Computed values

the junction between In₀.₅Al₀.₅As₀.₅₆₂₅P₀.₄₃₇₅ and Al₀.₅In₀.₅As on a (001) In₀.₅Al₀.₅As₀.₅₆₂₅P₀.₄₃₇₅ substrate was studied in HSE06+SOC, where its electron barrier from the first layer into the second equals -0.178 eV, its hole barrier from the first layer into the second equals -0.243 eV, its theoretical first layer's gap equals 1.90 eV and its theoretical second layer's gap equals 1.48 eV.
In0.0625Al0.6875Ga0.25N/AlN on AlN(0001) was studied in HSE06+SOC, where its electron barrier from the first layer into the second equals 0.857 eV, its theoretical first layer's gap equals 4.30 eV and its theoretical second layer's gap equals 5.64 eV.
the junction between Ga₀.₁₂₅In₀.₈₇₅As and In₀.₅Al₀.₅As₀.₅Sb₀.₅ on a (001) In₀.₆₂₅Al₀.₃₇₅As substrate was studied in HSE06+SOC, where its electron barrier from the first layer into the second equals 0.922 eV, its hole barrier from the first layer into the second equals -0.214 eV, its theoretical first layer's gap equals 0.362 eV and its theoretical second layer's gap equals 1.07 eV.
Within HSE06+SOC, the junction between Sn₀.₀₉₃₇₅Si₀.₉₀₆₂₅ and Si on a (001) Ge substrate is found to have an electron barrier from the first layer into the second of -0.198 eV, a hole barrier from the first layer into the second of 0.105 eV and a theoretical second layer's gap of 0.469 eV.